the gas-phase dissociative ionization e⁻ + SeMeCl → SeCl⁺ + CH3 + 2 e⁻ by CCSD(T)//ωB97X-D3(BJ) (remark: not checked against measurements) -> thermochemical threshold energy at 0 K 11.93 eV
gas-phase dissociative ionization e⁻ + Rh(acac)(chd) → Rh(acac) + chd⁺ + 2 e⁻, acac: acetylacetonato, chd: 1,3-cyclohexadiene by B2GP-PLYP-D3(BJ)//ωB97X-D3(BJ) (remark: not checked against measurements; a ground state's spin is unsure) -> thermochemical threshold energy at 0 K 11.69 eV
gas-phase dissociative electron attachment e⁻ + RuMeCl → RuCl⁻ + CH3 by PBE0-D3(BJ)//ωB97X-D3(BJ) (remark: not checked against measurements; a ground state's spin is unsure) -> thermochemical threshold energy at 0 K 0.90 eV
electron-induced ion-pair dissociation of gaseous Sb(CF3)3 into CF3⁺ and Sb(CF3)2⁻ by PBE0-D3(BJ)//ωB97X-D3(BJ) (remark: not checked against measurements) -> thermochemical threshold energy at 0 K 8.93 eV
gas-phase ion-pair formation e⁻ + LaCl2(OiPr) → LaCl(OiPr)⁺ + Cl⁻ + e⁻ by PBE0-D3(BJ)//ωB97X-D3(BJ) (remark: not checked against measurements) -> thermochemical threshold energy at 0 K 6.92 eV
gas-phase dissociative ionization e⁻ + PhEt → C8H9⁺ (SMILES C[CH]c1ccccc1) + H + 2 e⁻, parent molecule: ethylbenzene by B2GP-PLYP-D3(BJ)//ωB97X-D3(BJ) (remark: this method's mean absolute error is over its lab check's limit) -> thermochemical threshold energy at 0 K 10.33 eV
electron-induced ion-pair dissociation of gaseous IrBr(CO)2 into CO⁺ and IrBr(CO)⁻ by PBE0-D3(BJ)//ωB97X-D3(BJ) (remark: not checked against measurements) -> thermochemical threshold energy at 0 K 13.46 eV
gas-phase ion-pair formation e⁻ + Mg(OMe) → Mg⁺ + OCH3⁻ + e⁻ by r2SCAN-D4//ωB97X-D3(BJ) (remark: not checked against measurements) -> thermochemical threshold energy at 0 K 8.56 eV
dissociative electron ionisation of an isolated SiHBr3 molecule into SiBr3⁺, atomic hydrogen and 2 outgoing electrons by CCSD(T)//ωB97X-D3(BJ) (remark: not checked against measurements) -> thermochemical threshold energy at 0 K 11.34 eV
gas-phase dissociative ionization e⁻ + SnMe(NH2)2 → SnMe(NH2)⁺ + NH2 + 2 e⁻ by B2GP-PLYP-D3(BJ)//ωB97X-D3(BJ) (remark: not checked against measurements) -> thermochemical threshold energy at 0 K 9.54 eV
gas-phase dissociative electron attachment e⁻ + Hf(SMe)4 → Hf(SMe)3⁻ + SMe by PBE0-D3(BJ)//ωB97X-D3(BJ) (remark: not checked against measurements; a ground state's spin is unsure) -> thermochemical threshold energy at 0 K 3.28 eV
gas-phase dissociative ionization e⁻ + Mg(NEtMe)(OH) → Mg(OH) + NEtMe⁺ (rearranged) + 2 e⁻ by r2SCAN-D4//ωB97X-D3(BJ) (remark: not checked against measurements) -> thermochemical threshold energy at 0 K 8.01 eV
the gas-phase dissociative electron attachment e⁻ + Sc(SiMe3)Cl2 → ScCl2 + SiMe3⁻ by ωB97M-V//ωB97X-D3(BJ) (remark: not checked against measurements) -> thermochemical threshold energy at 0 K 1.35 eV
electron-induced ion-pair dissociation of gaseous Mo(CO)5(PF3) into CO⁺ and Mo(CO)4(PF3)⁻ by r2SCAN-D4//ωB97X-D3(BJ) (remark: not checked against measurements) -> thermochemical threshold energy at 0 K 13.35 eV
gas-phase reaction e + GaHCl → GaCl + H⁺ + 2e by CCSD(T)//ωB97X-D3(BJ) (remark: not checked against measurements) -> thermochemical threshold energy at 0 K 14.53 eV
Al⁻ + Br channel of DEA to gaseous AlBr by B2GP-PLYP-D3(BJ)//ωB97X-D3(BJ) (remark: not checked against measurements) -> thermochemical threshold energy at 0 K 4.18 eV
gas-phase ion-pair formation e⁻ + BMe(NEtMe) → B(NEtMe)⁺ + CH3⁻ + e⁻ by PBE0-D3(BJ)//ωB97X-D3(BJ) (remark: not checked against measurements) -> thermochemical threshold energy at 0 K 10.94 eV
gas-phase dissociative electron attachment e⁻ + Ru(MeCp)H → Ru(MeCp)⁻ + H by ωB97M-V//ωB97X-D3(BJ) (remark: not checked against measurements; a ground state's spin is unsure) -> thermochemical threshold energy at 0 K 2.84 eV
dissociative ionization of gaseous Mo(PF3)3 to Mo(PF3)2⁺ + PF3 + 2e⁻ by electron impact by PBE0-D3(BJ)//ωB97X-D3(BJ) (remark: not checked against measurements; a ground state's spin is unsure) -> thermochemical threshold energy at 0 K 9.46 eV
gas-phase reaction e + C2Cl4 → CCl2CCl + Cl⁺ + 2e, parent molecule: tetrachloroethylene by r2SCAN-D4//ωB97X-D3(BJ) -> thermochemical threshold energy at 0 K 16.68 eV
gas-phase DEA reaction e⁻ + TaCl → Ta + Cl⁻ by ωB97M-V//ωB97X-D3(BJ) (remark: not checked against measurements; a ground state's spin is unsure; an atom's spin-orbit lowering may be too small) -> thermochemical threshold energy at 0 K 0.70 eV
gas-phase dissociative ionization e⁻ + ScCp2 → ScCp + Cp⁺ + 2 e⁻ by r2SCAN-D4//ωB97X-D3(BJ) (remark: not checked against measurements) -> thermochemical threshold energy at 0 K 12.54 eV
gas-phase ion-pair formation e⁻ + In(iPr)3 → In(iPr)2⁺ + iPr⁻ + e⁻ by ωB97M-V//ωB97X-D3(BJ) (remark: not checked against measurements) -> thermochemical threshold energy at 0 K 8.10 eV
gas-phase dissociative ionization e⁻ + nacnac → CH3NC(CH3)CHCCH3⁺ (rearranged) + NMe + 2 e⁻, parent molecule: the neutral radical of the N,N'-dimethyl-2,4-pentanediiminato ligand by B2GP-PLYP-D3(BJ)//ωB97X-D3(BJ) (remark: not checked against measurements; spin-contaminated) -> thermochemical threshold energy at 0 K 9.01 eV
the gas-phase dissociative ionization e⁻ + TiH3(SH) → TiH3⁺ (rearranged) + SH + 2 e⁻ by r2SCAN-D4//ωB97X-D3(BJ) (remark: not checked against measurements) -> thermochemical threshold energy at 0 K 10.65 eV
the gas-phase dissociative ionization e⁻ + MoHCl4 → MoHCl3⁺ + Cl + 2 e⁻ by ωB97M-V//ωB97X-D3(BJ) (remark: not checked against measurements) -> thermochemical threshold energy at 0 K 11.21 eV
the gas-phase ion-pair formation e⁻ + IrF2Cl2 → IrF2Cl⁺ + Cl⁻ + e⁻ by ωB97M-V//ωB97X-D3(BJ) (remark: not checked against measurements; a ground state's spin is unsure) -> thermochemical threshold energy at 0 K 9.33 eV
the gas-phase dissociative ionization e⁻ + SnCl2(C2H4) → SnCl(C2H4) + Cl⁺ + 2 e⁻ by r2SCAN-D4//ωB97X-D3(BJ) (remark: not checked against measurements) -> thermochemical threshold energy at 0 K 16.66 eV
dissociative electron attachment to gas-phase BCl(OH) forming OH⁻ and BCl by ωB97M-V//ωB97X-D3(BJ) (remark: not checked against measurements) -> thermochemical threshold energy at 0 K 2.82 eV
dissociative electron ionisation of an isolated RhClBr molecule into RhBr⁺, atomic chlorine and 2 outgoing electrons by B2GP-PLYP-D3(BJ)//ωB97X-D3(BJ) (remark: not checked against measurements) -> thermochemical threshold energy at 0 K 11.64 eV
the gas-phase dissociative electron attachment e⁻ + SnH3I → SnH3⁻ + I by PBE0-D3(BJ)//ωB97X-D3(BJ) (remark: not checked against measurements) -> thermochemical threshold energy at 0 K 0.95 eV
gas-phase dissociative ionization e⁻ + Ga(allyl)2 → Ga(allyl)⁺ + allyl + 2 e⁻ by ωB97M-V//ωB97X-D3(BJ) (remark: not checked against measurements) -> thermochemical threshold energy at 0 K 7.80 eV